Compound, System, Functional, Remark, Result
the reaction CH3CCHC(CH2)O* → CH2CCHC(CH2)O* + H* on Mo(110), -, optB88-vdW//rev-vdW-DF2, the same calculation in rev-vdW-DF2 missed its lab check, activation energy (Ea) relative to the adsorbed reactant state 0.56 eV
decomposition of adsorbed Ta((CH₃)₃CN) to an adsorbed Ta atom and adsorbed (CH₃)₃CN on the Al-terminated (110) surface of Al₃Ta, -, optB88-vdW//rev-vdW-DF2, the same calculation in rev-vdW-DF2 missed its lab check; the saddle has no imaginary mode on a rigid slab; a much lower path may exist; an earlier saddle may be higher, activation energy (Ea) relative to the adsorbed reactant state 1.62 eV
cyclo[C(C(CH)(CH₂))CH(O)CHC(C)CHCH](ads) → cyclo[C(C(C)(CH₂))CH(O)CHC(C)CHCH](ads) + H(ads) on Ru(0001), -, RPBE//rev-vdW-DF2, -, activation energy (Ea) relative to the adsorbed reactant state 0.53 eV
CH₃CH₂CHCH₂(a) → CH₃CHCHCH₂(a) + H(a) on the Rh(211) facet, -, r²SCAN+rVV10//rev-vdW-DF2, the same calculation in rev-vdW-DF2 missed its lab check; the slab's lower magnetic state isn't used, "activation energy (Ea) relative to the adsorbed reactant state 0.15 eV; Ea,app (from the gas-phase reactant) -1.97 eV"
"RhSi(011) surface reaction SiI₂OC(CH₃)(CHC(CH₃)(O)) → SiIOC(CH₃)(CHC(CH₃)(O)) + I (all species adsorbed, Si termination, MnP prototype, axes b < a < c)", -, r²SCAN+rVV10//rev-vdW-DF2, "the same calculation in rev-vdW-DF2 missed its lab check; the barrier may be too low, as DFT didn't follow the whole path", activation energy (Ea) relative to the adsorbed reactant state 0.48 eV
HCN(a) → CN(a) + H(a) on the Cu(111) facet, -, optB88-vdW//rev-vdW-DF2, the same calculation in rev-vdW-DF2 missed its lab check, "activation energy (Ea) relative to the adsorbed reactant state 1.03 eV; Ea,app (from the gas-phase reactant) 0.66 eV"
surface decomposition of AlHBr* to AlBr* + H* on the Al termination of Al₃Ti(110), -, optB88-vdW//rev-vdW-DF2, the same calculation in rev-vdW-DF2 missed its lab check, activation energy (Ea) relative to the adsorbed reactant state 0.37 eV
dissociation of adsorbed PH into adsorbed H and P on the Ru/Si-terminated (110) surface of CsCl-type RuSi, -, r²SCAN+rVV10//rev-vdW-DF2, the same calculation in rev-vdW-DF2 missed its lab check, activation energy (Ea) relative to the adsorbed reactant state 0.03 eV
reaction Ti(N(CH3)2)(Cp)* → Ti(N(CH3)2)* + (Cp)* on Si-terminated TiSi(210) (axes b < c < a), -, RPBE//rev-vdW-DF2, -, activation energy (Ea) relative to the adsorbed reactant state 2.14 eV
surface reaction CCHCHC(C)C_ads → CCHCHCC_ads + C_ads over Ir(211), -, optB88-vdW//rev-vdW-DF2, the same calculation in rev-vdW-DF2 missed its lab check, activation energy (Ea) relative to the adsorbed reactant state 1.52 eV
cyclo[CCH₂CCHCHCHCHCH]* → cyclo[CCCH₂CCHCHCHCH]* + H* on Si-terminated PtSi(011) (b < a < c), -, optB88-vdW//rev-vdW-DF2, the same calculation in rev-vdW-DF2 missed its lab check, activation energy (Ea) relative to the adsorbed reactant state 1.28 eV
reaction AlH2(Cp)* → AlH(Cp)* + H* on Al/Ir-terminated IrAl(110), -, RPBE//rev-vdW-DF2, a bond is so stretched that an adsorbate may be little more than its pieces; the saddle has no imaginary mode on a rigid slab, activation energy (Ea) relative to the adsorbed reactant state 0.24 eV
surface decomposition of CH₂NH* to CH₂N* + H* on the Al termination of RuAl(100), -, r²SCAN+rVV10//rev-vdW-DF2, the same calculation in rev-vdW-DF2 missed its lab check, "activation energy (Ea) relative to the adsorbed reactant state 1.73 eV; Ea,app (from the gas-phase reactant) 0.04 eV"
reaction Rh(CH3C(O)CC(CH3)O)(acac)2* → Rh(acac)2* + CH3C(O)CC(CH3)O* on Al/Rh-terminated RhAl(110), acac: acetylacetonate, RPBE//rev-vdW-DF2, "the surface itself rearranges; close to its periodic image, so may depend on the cell's size; the barrier may be too low, as DFT didn't follow the whole path; the barrier may be far too high, as the path may not begin at the reactant's lowest pose; the saddle is mainly another motion than the bond's breaking", activation energy (Ea) relative to the adsorbed reactant state 0.11 eV
the reaction Ta(NH)Br2* → Ta(NH)Br* + Br* on N-terminated ε-TaN(10-11), -, r²SCAN+rVV10//rev-vdW-DF2, the same calculation in rev-vdW-DF2 missed its lab check; the saddle is mainly another motion than the bond's breaking, activation energy (Ea) relative to the adsorbed reactant state 0.54 eV
the reaction C2H5* → CH3* + CH2* on Co/Si-terminated CoSi(100), -, RPBE//rev-vdW-DF2, -, activation energy (Ea) relative to the adsorbed reactant state 1.38 eV
dissociation of adsorbed AlF₂ into adsorbed AlF and F on the Al/Co-terminated CoAl(110) surface, -, optB88-vdW//rev-vdW-DF2, the same calculation in rev-vdW-DF2 missed its lab check, activation energy (Ea) relative to the adsorbed reactant state 0.67 eV
the reaction Mo(NH)(CO)2* → Mo(CO)2* + NH* on Mo/N-terminated β-Mo2N(001), -, rev-vdW-DF2, this method missed its lab check, activation energy (Ea) relative to the adsorbed reactant state 0.72 eV
the reaction H2* → 2 H* on Al-terminated θ-CuAl2(001), -, optB88-vdW//rev-vdW-DF2, the same calculation in rev-vdW-DF2 missed its lab check, "activation energy (Ea) relative to the adsorbed reactant state 0.68 eV; Ea,app (from the gas-phase reactant) 0.61 eV"
the reaction Ir(acac)(CO)2* → Ir(CH3C(O)CHC(CH2)O)(CO)2* + H* on Si-terminated IrSi(011) (axes b < a < c), acac: acetylacetonate, rev-vdW-DF2, this method missed its lab check, "activation energy (Ea) relative to the adsorbed reactant state 0.45 eV; Ea,app (from the gas-phase reactant) -2.32 eV"
the reaction C2H2* → CHC* + H* on Al/Ni-terminated NiAl(110), -, optB88-vdW//rev-vdW-DF2, the same calculation in rev-vdW-DF2 missed its lab check, "activation energy (Ea) relative to the adsorbed reactant state 1.46 eV; Ea,app (from the gas-phase reactant) -0.60 eV"
surface decomposition of SiBrCl* to SiCl* + Br* on the Si termination of TaSi₂(101̄2), -, optB88-vdW//rev-vdW-DF2, the same calculation in rev-vdW-DF2 missed its lab check, activation energy (Ea) relative to the adsorbed reactant state 0.17 eV
splitting of surface-bound SiH₃F into surface-bound SiH₃ and one fluorine adatom on the molybdenum/silicon-terminated (110) face of tetragonal MoSi₂, -, rev-vdW-DF2, this method missed its lab check; it probably has a faster way to split, "activation energy (Ea) relative to the adsorbed reactant state 0.64 eV; Ea,app (from the gas-phase reactant) -0.71 eV"
reaction Al(CH3)* → Al* + CH3* on Al/Sc-terminated Al3Sc(111) precovered with 9.5 C per nm², cell cross-section 1.16 nm^2, RPBE//rev-vdW-DF2, "the surface itself rearranges; the layer rearranges into a higher form than its reference, and a lower one may exist; the layer has a lower arrangement that the search missed; the barrier may be far too high, as the path may not begin at the reactant's lowest pose; may include a further rebuilding of the surface; the top lies below the separated reactants or products", activation energy (Ea) relative to the adsorbed reactant state 0.76 eV